According to binary-encounter-Bethe (BEB) theory on G0W0 levels//ωB97X-D3(BJ), gaseous CFClBr2 (name: dibromochlorofluoromethane) (remark: not checked against measurements) has a total electron impact ionisation cross-section at 100 eV of 13.5 Å², a total electron impact ionisation cross-section at 200 eV of 10.6 Å², a total electron impact ionisation cross-section at 500 eV of 6.19 Å² and a total electron impact ionisation cross-section at 1000 eV of 3.74 Å².
At the DD-PBE0 on HSE06 geometries level, Hg replacing Si in beta-silicon nitride (P6<sub>3</sub>/m, no. 176) (charge 0, spin 1, about Cs symmetry, nucleus: Si with 4 N at 1.71 to 1.73 Å, 1.73 Å from the atom with the most spin) (remark: the isotropic part lacks core polarization) shows a ²⁹Si isotropic hyperfine coupling constant of 13.7 MHz and an anisotropic part b of the silicon-29 hyperfine interaction (where A∥ = a + 2b) of 0.15 MHz.
According to HISS, a V_O–H complex near the Si(001)/SiO<sub>2</sub> interface (at a depth of 0.3 Å in the Si from interface 1) (remark: one site in one model; shallow levels aren't counted; its depth differs with its charge) has an equilibrium trap charge state with E<sub>F</sub> at E<sub>v</sub> of Si of 1 e and a charge state of lowest formation energy at the Si conduction band minimum of -1 e.
According to CCSD(T)//ωB97X-D3(BJ), the reaction NbCl<sub>5</sub>(OH<sub>2</sub>)(g) + e⁻ → NbCl<sub>4</sub>(OH<sub>2</sub>)⁺(g) + Cl⁻(g) + e⁻ (remark: not checked against measurements) has a minimum energy thermochemically required for the reaction at 0 K of 6.80 eV.
At the r²SCAN with HSE06 band edges level, Li replacing C in silicon carbodiimide nitride (Si<sub>2</sub>CN<sub>4</sub>) (Aea2, no. 41) (μ_Li − μ_Li(elemental) = -1.95 eV, μ_C − μ_C(elemental) = 0 eV) (remark: the host itself is unstable; the chemical potentials are unsure; not converged with the cell's size; an unsure finite-size correction; not checked against measurements) shows a defect formation energy ΔH<sub>D</sub>,q (q = +3, E<sub>F</sub> = E<sub>V</sub>) of -0.83 eV and a defect formation energy ΔH<sub>D</sub>,q (q = -3, E<sub>F</sub> = E<sub>V</sub>) of 16.25 eV.
At the DFT (r2SCAN) level, P_As substitutional defect in the As core of a pure-edge Lomer dislocation in gallium arsenide (GaAs) (F-43m, no. 216) (Burgers vector 1/2⟨110⟩, line along ⟨110⟩, glide plane (001), core structure: 5/7 ring, one defect per 16.0 Å of line) (remark: the crystal between the cell's cores is strongly sheared) shows a distance between P and its closest neighboring atom at the core, charge 0 of 2.29 Å, a q_Löwdin(P) at the dislocation core, defect charge q = 0 of -0.07 e, a distance r from the core center, most stable site, charge state 0 of 4.3 Å and an excess Voronoi cell volume in the defect-free core at its preferred segregation site (charge state 0) of -10.4 %.
At the DFT-PBEsol level, Ta diffusion along the Σ13 (31-40)[0001] symmetric tilt grain boundary in hcp Ru (remark: the same calculation in r2SCAN missed its lab check) shows an energy barrier for migration along [0001] of the pair formed by Ta on a Ru site and a Ru vacancy of 1.94 eV and an energy barrier for migration along [5-720] of the pair formed by Ta on a Ru site and a Ru vacancy of 2.25 eV.
According to LDA on r²SCAN+rVV10 geometries, a shorted capacitor of polar (Pca21) Hf0.5Zr0.5O2 (001) between Mo(110) electrodes (8 cation planes thick, ordered alloy, bcc Mo strained to fit the film, abrupt single-domain model, polarization counted from cubic fluorite, with Ti in place of the metal of the electrode's first plane at its top interface, at the bottom electrode) (remark: the same calculation in r2SCAN+rVV10 missed its lab check; a band edge is near the Fermi level in r2SCAN+rVV10, so carriers may spill into the film; electrons in the film probably pin an interface's barrier; includes any change in the interface's bonding) has an electron barrier with polarization pointing away from the electrode minus that with it pointing toward the electrode of -0.17 eV.
At the rev-vdW-DF2 level, H loss from SiH<sub>2</sub>I* to give SiHI* and H* on the Si-terminated (210) facet of HfSi (axis convention b < c < a) (remark: the barrier may be far too high, as the path may not begin at the reactant's lowest pose) shows a Si-H bond length in the transition state (breaking bond) of 2.00 Å, a modulus of the imaginary harmonic frequency of the transition structure on a rigid slab of 761 cm^-1, a net QTAIM charge on the adsorbate in the transition state of -0.68 e and a ΔE<sub>ZPE</sub>‡ for the forward reaction of -0.07 eV.
According to HSE06 ΔSCF, a Ga atom (bonded to 1 H at 1.70 Å and 4 O at 1.88 to 1.95 Å; bonded to the added H; 0.8 Å into the amorphous InGaZnO4 from the interface) at an O vacancy with added 2 H (charge +2; 1.7 Å into the amorphous InGaZnO4 from the interface) in a stack of a-Al<sub>2</sub>O<sub>3</sub> on a-InGaZnO<sub>4</sub> (remark: atoms' shifts narrowly missed their lab check; one small model of the interface) has a Ga 2p core-level shift with respect to the mean binding energy in the interior of a-InGaZnO<sub>4</sub> without the defect of 0.53 eV.
At the r²SCAN on r²SCAN+rVV10 geometries level, an F atom (in F5W; bonded to W; F-W 1.83 Å; one of 3 alike) of the adsorbed product of the step WF6 → WF5* + F* on bare GaN(10-10) (coverage 1.01 per nm²) (remark: the product may have lower forms; less sure, as electrons probably drifted into a level that the hole pulls down) shows a Bader charge of F with the core hole (hole charge included) of 0.05 e and a Bader electrons gained by the adsorbate upon core-hole creation (overestimates the charge transfer) of 0.37.
At the RPBE on r²SCAN geometries level, vacancy-assisted Ca migration in tantalum (Ta) (Im-3m, no. 229) (replacing tantalum, with a tantalum-site vacancy as its partner) (remark: not checked against measurements; may not be converged with the cell's size) shows a solute–vacancy binding energy (positive = attractive) of 0.99 eV.
At the HISS level, N on O's site near the interface of amorphous HfO2 on amorphous InGaZn4O7 (1.7 Å into the amorphous HfO2 from interface 2, at a site bonded to 3 Hf, Fermi level at the VBM of amorphous InGaZn4O7, against N2 molecules and O2 molecules) (remark: one site in one model; includes a wider rearrangement of the stack; not converged with the cell's size; its depth differs with its charge; not checked against measurements) shows an E<sub>form</sub>(q = +2) of 0.36 eV.
According to B3LYP-D4/C-PCM, the third transition state in the aqueous cleavage of the Si-H bond of SiH(SiH3)(OH)-H (a cluster model of silicon) by OH⁻ (3 further explicit waters, etchant at 1 mol/L, associative path; at this point: H transfer) has a Si-H bond distance (bond to the leaving group) of 3.374 Å and an imaginary-mode frequency ν<sub>i</sub> (magnitude) of 1203 cm^-1.
According to RPBE//r²SCAN+rVV10, originally adsorbate-free NiSi(010) (space group setting Pnma, shortest cell edge b) after an uptake of 7.1 S atoms/nm² (surface area of 1.13 nm² per cell) (remark: a rebuilt layer, which a real surface needn't reach; the starting surface has a lower form) has a φ of 4.85 eV and a work function change relative to the unmodified surface of 0.30 eV.
According to r²SCAN+rVV10, the reaction GeH3SiH3(g) + H* → GeH3* + SiH4(g) (exchange with a surface group; the two bonds swap partners) at a surface Sn atom next to Ge on H-covered Ge(001)-2×1 (2.56 nm² cell) (remark: not checked against measurements) has a ΔE‡ (from the adsorbed state) of 1.68 eV, a transition state energy with respect to the isolated reactants of 1.33 eV and an overall energy barrier including desorption (largest rise from any state to a later one) of 1.68 eV.
According to DFT (r2SCAN), cadmium telluride (CdTe) (F-43m, no. 216) (shear plane (001), shear direction [100], remaining stresses zero) has an interatomic distance of the most elongated Cd-Te neighbor pair at 27.4% applied shear strain of 2.922 Å and an interatomic distance of the most elongated Cd-Te neighbor pair at 28% applied shear strain of 2.918 Å.
According to PBEsol ΔSCF on r²SCAN+rVV10 geometries, a C atom (in a molecule with no bond to the surface; bonded to H, 2 C and Ru; one of 5 alike) of intact adsorbed (2,4-dimethylpentadienyl)(ethylcyclopentadienyl)ruthenium on hydroxylated α-Al2O3(0001), with 15.3 bridging OH per nm² (coverage 0.73 per nm²) (remark: its lab check passed, but had no case like this) has an E<sub>B</sub>(C 1s) (adsorbate-free surface E<sub>vac</sub> = 0, calibrated to one experimental line) of 289.11 eV.
According to HSE06 on r²SCAN geometries, an In atom (bonded to 6 O; 3.91 Å from the defect) at interstitial H (charge +1; as a hydroxyl; nearest metals Zn at 2.2 Å, In at 2.6 Å, In at 2.7 Å, In at 2.7 Å and In at 2.9 Å) in amorphous indium zinc oxide with an atomic In:Zn ratio of 1:1 (remark: such values missed their lab check, which had only other elements; a learned potential made the glass) has a ¹¹⁵In quadrupolar coupling constant C_Q of 290 MHz.
At the DFT (r2SCAN) level, Ir on Ga's site in zinc-blende GaP (F-43m) (net spin 1 μB at charge +1 and 0 μB at charge 0) (remark: the spin is unsure; such values missed their lab check) shows a lattice relaxation energy in charge state +1, starting from the relaxed structure of charge state 0 of 0.22 eV, a Huang–Rhys factor in charge state +1, starting from the geometry of charge state 0 of 20, an effective harmonic phonon energy of the q = +1 potential energy curve in the +1/0 configuration coordinate diagram of 10 meV, a lattice relaxation energy in charge state 0, starting from the relaxed structure of charge state +1 of 0.22 eV, a Huang–Rhys factor in charge state 0, starting from the geometry of charge state +1 of 15 and an effective harmonic phonon energy of the q = 0 potential energy curve in the +1/0 configuration coordinate diagram of 13 meV.
At the LAK with a full core hole on r²SCAN geometries level, an O atom (neighbours Ga at 1.86 Å (which has 5 O), Ga at 1.86 Å (3 O), Ga at 2.16 Å (5 O); 3.13 Å from the defect) at an O vacancy (charge 0; the missing O was bonded to 1 In and 2 Ga; nearest metals Ga at 1.4 Å, Ga at 1.5 Å, In at 2.3 Å, In at 3.3 Å and In at 3.7 Å) in amorphous InGaZnO4 (cooled at 270 K/ps) (1 eV broadening, energy scale calibrated to ZnO's measured peak) (remark: not checked against measurements; a learned potential made the glass; includes a lasting rearrangement of the glass) shows an O K-edge absorption intensity at the top of peak 1 of 2 (as a cross section) of 1.01 Mb and an O K-edge XANES peak height (absolute cross section, 2nd of 2 peaks) of 0.89 Mb.
At the rev-vdW-DF2 level, Ni(CO)<sub>4</sub> on the Al/Ni-terminated (110) surface of NiAl at an initial CH<sub>3</sub>CH(CH<sub>2</sub>)CH<sub>3</sub> coverage of 2.1 nm⁻² (in-plane cell area 0.94 nm²) (remark: an adsorbed state may be short-lived) shows a nearest-neighbor distance from adsorbate Ni to surface Ni of 2.52 Å, a smallest bond length between Ni of the adsorbate and Al of the surface of 2.67 Å, a smallest bond length between C of the adsorbate and Ni of the surface of 1.79 Å, a maximum Ni–C bond distance in the adsorbate of 2.12 Å and a maximum C–O bond distance in the adsorbate of 1.18 Å.
At the rev-vdW-DF2//r²SCAN+rVV10 level, the reaction O-Si(OEt)3* → O-SiH(OEt)2* + MeCH=O (β-hydride elimination; following O-H* + Si(OEt)4 → O-Si(OEt)3* + EtOH; the grafted Si is bonded to one O of the surface) on low-cristobalite SiO<sub>2</sub>(101) with 4.9 single silanol groups per square nanometre (A = 1.63 nm² per surface cell) (remark: not checked against measurements) shows an activation energy E<sub>a</sub> of 3.06 eV and a reverse activation barrier measured from the adsorbed final state of 1.30 eV.
According to RPBE, P at an interstitial site in cobalt (Co) (P6<sub>3</sub>/mmc, no. 194) (ferromagnetic host, exposed to PH<sub>3</sub> and H<sub>2</sub> at 1 bar each, provided no compound precipitates) (remark: not checked against measurements) has a log₁₀ solubility of P (P/host atomic ratio) at 100 °C of -24.5, a log₁₀ solubility of P (P/host atomic ratio) at 400 °C of -13.0 and a log₁₀ solubility of P (P/host atomic ratio) at 800 °C of -7.5.
According to PBEsol ΔSCF on r²SCAN+rVV10 geometries, an I atom (bonded to Si, and to W of the surface; one of 2 alike) of intact adsorbed SiH2I2 on adsorbate-free W(110) (θ = 0.88 nm⁻²) (remark: its lab check passed, but had no case like this; at best metastable, as a reacted form is lower) has an E<sub>B</sub>(I 3d5/2) (E<sub>F</sub> = 0, calibrated to one experimental line) of 619.64 eV.
According to transition-state theory on r²SCAN+rVV10, the reaction Hf-O + H2 → Hf-H + H-O of one molecule with one Hf-O bond in a-HfAl<sub>2</sub>O<sub>5</sub> (one typical site with d(Hf–O) = 2.11 Å, CN(attacked Hf) = 7 O, CN(leaving O) = 2 Al + 1 Hf, angles at O = 100° and 101° to this bond) (remark: not checked against measurements; a learned potential made the glass; other bonds change too; the attacked bond doesn't fully break; no tunnelling or back reaction) has a log10 of the pre-exponential factor in s⁻¹ at 25 °C, including the zero-point contribution of 12.8, a log10 of the pre-exponential factor in s⁻¹ at 400 °C, including the zero-point contribution of 12.6 and a log10 of the pre-exponential factor in s⁻¹ at 900 °C, including the zero-point contribution of 12.4.
At the LAK ΔSCF on r²SCAN geometries level, a hydroxyl's O at interstitial H (charge +1) in amorphous gallium zinc oxide with an atomic Ga:Zn ratio of 1:1 (remark: a learned potential made the glass; without the cell's charged background, about 0.2 eV higher per unit of positive charge; some sites include a lasting rearrangement of the glass) shows a mean shift in O 1s core-electron binding energy (ΔCEBE) across 32 sites, measured from the oxygen average in the defect-free film of 1.59 eV, an O 1s core-level binding energy shift relative to the O average in the defect-free film (minimum over 32 sites) of 0.90 eV, an O 1s core-level binding energy shift relative to the O average in the defect-free film (maximum over 32 sites) of 2.32 eV, a ΔE<sub>B</sub>(O 1s) relative to the O average in the defect-free film (mean of the 6 sites coordinated to 2 Ga) of 1.85 eV, an O 1s core-level binding energy shift relative to the O average in the defect-free film, averaged over the 12 sites bonded to 1 Ga and 1 Zn of 1.53 eV and an O 1s core-level binding energy shift relative to the O average in the defect-free film, averaged over the 9 sites bonded to 1 Ga and 2 Zn of 1.42 eV.
According to PBEsol on HSE06 geometries, a defect pair of W replacing Hf and Sn replacing Hf in monoclinic hafnia (P2<sub>1</sub>/c, no. 14) (charge +1, spin 1/2, about C1 symmetry, nucleus: Hf with 7 O at 2.04 to 2.29 Å, 3.42 Å from the atom with the most spin) (remark: hardly checked against measurements for such a metal; the isotropic part lacks core polarization) has an A<sub>iso</sub>(¹⁷⁷Hf) of 5.30 MHz and a ¹⁷⁷Hf dipolar HFC A<sub>dip</sub> (A∥ = A<sub>iso</sub> + 2A_dip) of 0.67 MHz.
According to PBEsol on rescaled r²SCAN geometries, brittle cleavage along a (100) sheet of Cr solutes occupying Cu lattice sites in copper (Cu) (Fm-3m, no. 225) (3.92 Cr atoms/nm² (1 per 4 primitive surface cells), charge-neutral supercell, cleaved between atomic layers 1.79 Å apart) (remark: not checked against measurements) has a relaxed W<sub>sep</sub> (total for the two surfaces) of 3.71 J/m^2.
According to HSE06 ΔSCF on r²SCAN+rVV10 geometries, a surface Zn atom (bonded to 2 S, and to 2 Cl of the adsorbate; 0.3 Å below the adsorbate-free surface's top heavy atom) beside reacted SiCl4 (split into Cl3Si (on S and Zn) and Cl (on Zn)) on bare zinc-blende ZnS(110) (θ = 0.82 nm⁻²) (remark: its lab check passed, but had no case like this; other products may be lower) has a Zn 2p3/2 binding energy shift relative to the substrate peak of 0.50 eV.
At the r²SCAN+rVV10 level, a free-standing (100) film of 6 cation layers cut from antipolar orthorhombic (Pbca) Hf0.5Zr0.5O2 (indexed on a 10.0 × 5.2 × 5.1 Å cell, Hf and Zr in alternate planes, with 1 HF taken up on each face per 27 Å² cell) (remark: not checked against measurements) shows an E<sub>surf</sub> (mean of both faces, relative to the crystal and free HF at 0 K) of 0.72 J/m^2, an excess energy over the bulk monoclinic (P21/c) polymorph and free HF molecules at 0 K of 221.7 meV per cation and a parent-crystal ΔE vs. bulk monoclinic (P21/c) of 21.6 meV per cation.
According to RPBE//r²SCAN+rVV10, the etch step (*GeH)(*Si)2Si(OH) + HF(g) → (*GeH)(*Si)2SiF + H2O(g) (HF replacing OH) on Si<sub>0.5</sub>Ge<sub>0.5</sub>(100) surface with OH on the Si atom and H on the Ge atom of every dimer, on alternating sides of the dimer row (Si site with initial bond lengths Si–O 1.66 Å, Si–Si 2.35 and 2.36 Å, Si–Ge 2.47 Å, cleavage of the 1.66 Å bond, 1.22 nm² surface cell) (remark: not checked against measurements; one random arrangement of the alloy) has a pre-reaction adsorption energy (negative = favorable) of -0.34 eV, an E<sub>rxn</sub> (non-interacting products minus non-interacting reactants) of -0.45 eV, a final-state energy relative to the separated reactants (products still adsorbed) of -0.42 eV and an E<sub>des</sub> of the gaseous product of -0.03 eV.